{"formula": "hydroxylated alpha-phase Al2O3 (0001) with 15.3 × 10¹⁴ bridging OH groups per cm²", "case": "C atom (in C3H7Cl2Si; bonded to 2 H, C and Si) of the adsorbed product of the step O-H* + Si(nPr)Cl3 → O-Si(nPr)Cl2* + HCl, 0.73 nm⁻² coverage", "xc": "PBEsol ΔSCF on r2SCAN+rVV10 geometries", "remark": "not checked against measurements; the product may have lower forms", "core-level C 1s binding-energy shift (relative to C bonded to 2 H, C and Si in gaseous Si(nPr)Cl3) [eV]": -2.23}
{"formula": "h-BN", "case": "carbon dopant on a nitrogen site, atoms exchanged with reservoirs of the pure elements", "xc": "HSE06", "remark": "not checked against measurements", "E_form (E_F at midgap) [eV]": 4.09, "most stable charge state with the Fermi level at midgap [e]": -1, "defect formation energy of the +1 charge state for E_F at the valence band edge [eV]": 4.26, "defect formation energy of the 0 charge state for E_F at the valence band edge [eV]": 4.37, "defect formation energy of the -1 charge state for E_F at the valence band edge [eV]": 6.85}
{"formula": "OH-terminated wz-CoO(0001), 5.7 bridge-bonded OH per nm², a model for cobalt's native oxide", "case": "reaction Ru(EtCp)2 → C14H17Ru* + H* (by C-H scission, and then H2O leaves to the gas; Ru(EtCp)2 = bis(ethylcyclopentadienyl)ruthenium) at a full inhibitor layer of aniline (bound by aniline + OH* → C6H6N* + H2O; 3.6 per nm²), less one molecule per cell,, A = 1.40 nm² per cell", "xc": "r2SCAN+rVV10", "remark": "not checked against measurements; other bonds change too; the reference layer relaxed to a lower form", "adsorbed-product state energy with respect to the isolated reactants [eV]": 0.60, "reaction energy from the separated reactants to the separated products [eV]": 1.99}
{"formula": "bare (0001) face of ruthenium", "case": "reaction HfCl4 → HfCl3* + Cl* at a full inhibitor layer of ethanol (bound by EtOH → C2H5O* + ½ H2; 5.7 per nm²), A = 1.57 nm² per cell", "xc": "optB88-vdW//r2SCAN+rVV10", "remark": "not checked against measurements; the inhibitors move aside, over an unknown barrier", "adsorbed-product state energy with respect to the isolated reactants [eV]": -1.98}
{"formula": "rutile GeO2", "sg": "P42/mnm", "case": "Si on Ge's site next to a vacancy of Ge, charge -4, C1 but nearly Cs symmetry, local vibrational mode: the only one, mostly of atoms other than the defect's Si", "xc": "r²SCAN", "fractional contribution to the kinetic energy of the mode from one oxygen atom located 1.66 Å from the defect silicon": 0.65, "mode KE fraction on one nearby O": 0.14, "mode kinetic energy fraction on the defect Si": 0.09}
{"formula": "uncovered Pt(111) substrate", "case": "one impact of a neutral 4 eV Xe atom, angle to normal: 45°, impact parameters: 0.88 Å and 1.29 Å (two top-layer Pt atoms), slab temperature: 0 K, depth origin: topmost host atom, positive downward", "xc": "r2SCAN molecular dynamics", "remark": "one trajectory, not a mean", "kinetic energy (KE) of the bombarding particle after 1.3 fs [eV]": 4.07, "kinetic energy (KE) of the bombarding particle after 27.2 fs [eV]": 4.10, "kinetic energy (KE) of the bombarding particle after 53.6 fs [eV]": 4.12, "kinetic energy (KE) of the bombarding particle after 80.2 fs [eV]": 3.99, "kinetic energy (KE) of the bombarding particle after 107.6 fs [eV]": 3.50, "kinetic energy (KE) of the bombarding particle after 137.2 fs [eV]": 2.31}
{"formula": "Hf(NMe2)4 adsorbed on Si0.5Ge0.5(100)-(2×1), with one Cl on each dimer atom", "case": "molecularly adsorbed at 0.82 per nm²", "xc": "RPBE-D3//r2SCAN+rVV10", "remark": "not checked against measurements; one random arrangement of the alloy; at best metastable, as a reacted form is lower in r2SCAN+rVV10", "adsorption energy, negative when adsorption is favourable [eV]": -0.19}
{"formula": "interstitial O in a non-crystalline In-Ga-Zn mixed oxide (In:Ga:Zn = 2:1:2 by moles of metal)", "case": "at a site where it rests at charge 0 as a peroxide ion, with O bonded to Zn at 1.99 Å, Zn at 2.05 Å, and O bonded to Ga at 2.10 Å, In at 2.24 Å, Zn at 2.25 Å", "xc": "r²SCAN", "remark": "a learned potential made the glass; not checked against measurements, and a related check on crystals missed; the RPA puts such levels lower in energy; one site in one model", "E_c − ε(2−/0) [eV]": 0.57}
{"formula": "gaseous Co(O)H2⁻", "case": "triplet, anion of: dihydridooxocobalt", "xc": "r2SCAN-D4//ωB97X-D3(BJ)", "remark": "a ground state's spin is unsure", "electronic spin-state splitting E_quintet − E_triplet [eV]": 0.12}
{"formula": "polar orthorhombic (Pca21) HfO2 with Al on 6.25% of the cation sites and Nb on 6.25% of the cation sites", "case": "fully relaxed, one Hf28Al2Nb2O64 SQS, lowest unconstrained polarization switching pathway found for 32 f.u.", "xc": "r²SCAN", "remark": "not checked against measurements", "ferroelectric switching barrier [meV per formula unit]": 30.9}
{"formula": "F-Si(100) surface (2×1, 1 F on each dimer atom)", "case": "etch step (*Si)2(*SiF)Si• + FNO(g) → (*Si)2(*SiF)SiF + NO(g) (the dangling bond taking F from FNO), simulation cell of 1.18 nm²", "xc": "r2SCAN+rVV10", "remark": "this method missed its lab check on barriers; no saddle was found; semilocal DFT tends to lower or remove radicals' barriers", "activation energy relative to the start of the reaction path [eV]": 0.00}
{"formula": "alpha-cristobalite SiO2 (101) surface carrying 4.9 × 10¹⁴ single silanols/cm²", "case": "loss peak (mostly the O-H stretch of weakly hydrogen-bonded OH bonded to Si) in the infrared difference spectrum (after less before, reacting groups only, field normal to the surface, 20 cm-1 line width) of the step O-H* + SiPh(OMe)3 → O-SiPh(OMe)2* + MeOH, in-plane cell area of 1.6 nm²", "xc": "r2SCAN+rVV10", "remark": "not checked against measurements; the product may have lower forms", "infrared (IR) absorption intensity lost per simulation cell, as for one line of the same height [km/mol]": 36}